Calculated properties

optB88-vdW//rev-vdW-DF2 predicts that the reaction H2* → 2 H* on Ru(0001) precovered with 0.6 cymene per nm² (1.59 nm² cell, cymene: p-cymene) (remark: the same calculation in rev-vdW-DF2 missed its lab check on clean surfaces' barriers) has an activation barrier from the adsorbed reactant of 0.03 eV, a reverse activation barrier from the separately adsorbed products of 0.63 eV and an energy of the transition state relative to the gas-phase reactant of -0.38 eV.